Calculations on a sheet of aluminum monoselenide (AlSe) (C2/m) (1L) with PBE0@PBE yield a theoretical smallest direct gap of 4.029 eV.
Calculations on a neutral vacancy on the Si sublattice (V(Si)) (next to 4 Ni and 1 Pt) in Pt2Ni2GeSi3 (Pm) (32-atom supercell) with PBEsol yield a density of states within about 0.4 eV of the Fermi level of 0.267 states/eV per atom.
Calculations on SnBiInTe4 (R3m) with PET-OMat-S (machine-learned potential) (remark: doubtful: it includes the strain energy of another functional's geometry) yield a formation energy of -0.25 eV/atom.
Calculations on a Ba2Te3(110) slab (I4_1md) (7.0 Å thick) with optB88-vdW yield an electron affinity of 3.65 eV.